Compound, System, Functional, Mean NN distance [Å], Geometric thickness (center to center of the outermost atoms) [Å], Minimum distance d_min from a substitution site to any atom in the rest of the slab [Å]
VP4, "(001) film, about 8 Å thick, with Sb for the outermost P", DFT-PBEsol, 2.252, 7.599, 2.527